DFT results

When Al<sub>5</sub>NbNi<sub>2</sub> (I4/mmm, No. 139) is calculated with r2SCAN, the shear modulus is 98 GPa and the Young's modulus is 240 GPa. We ran r²SCAN+rVV10 on Sb<sub>4</sub>SeTe<sub>5</sub> (Cm, No. 8) and found that its shear modulus is 20 GPa and its Young's modulus is 49 GPa. We ran r²SCAN+rVV10 on HfN<sub>2</sub>Ti (R-3m, No. 166) and found that its shear modulus is 183 GPa and its Young's modulus is 450 GPa. When BiLa<sub>2</sub>Te (I4<sub>1</sub>/amd, No. 141) is calculated with PBEsol, the shear modulus is 29 GPa and the Young's modulus is 74 GPa. We ran r2SCAN on O<sub>6</sub>Ra<sub>4</sub>Zr (R-3c, No. 167) and found that its shear modulus is 35 GPa and its Young's modulus is 90 GPa. When CuLaSe<sub>2</sub> (P2<sub>1</sub>/c, No. 14) is calculated with r2SCAN, the shear modulus is 33 GPa and the Young's modulus is 85 GPa. When N<sub>2</sub>Ti<sub>3</sub>Zn (P6<sub>3</sub>/mmc, No. 194) is calculated with PBEsol, the shear modulus is 117 GPa and the Young's modulus is 288 GPa. We ran r2SCAN on Mn3CeBa4O12 (R-3m) and found that its shear modulus is 47 GPa and its Young's modulus is 126 GPa. We ran PBEsol on AlCoV (Cmcm, No. 63) and found that its shear modulus is 115 GPa and its Young's modulus is 288 GPa. When Ni<sub>3</sub>Se<sub>8</sub> (R-3, No. 148) is calculated with r²SCAN+rVV10, the shear modulus is 43 GPa and the Young's modulus is 107 GPa. When BaO<sub>12</sub>Sr<sub>3</sub>Zr<sub>4</sub> (Pm, No. 6) is calculated with r2SCAN, the shear modulus is 87 GPa and the Young's modulus is 220 GPa. When Sc3Co2Si3 (Cmcm) is calculated with r2SCAN, the shear modulus is 86 GPa and the Young's modulus is 211 GPa. We ran r2SCAN on AuRh<sub>2</sub>Sn<sub>4</sub> (R-3m, No. 166) and found that its shear modulus is 38 GPa and its Young's modulus is 103 GPa. We ran PBEsol on LiCoAs (P4/nmm) and found that its shear modulus is 37 GPa and its Young's modulus is 94 GPa. We ran r²SCAN+rVV10 on ZnIn2SeS3 (P1) and found that its shear modulus is 21 GPa and its Young's modulus is 53 GPa. When Ca<sub>3</sub>Cu<sub>2</sub>P<sub>4</sub>Sn<sub>2</sub> (P-3m1, No. 164) is calculated with r²SCAN+rVV10, the shear modulus is 36 GPa and the Young's modulus is 87 GPa.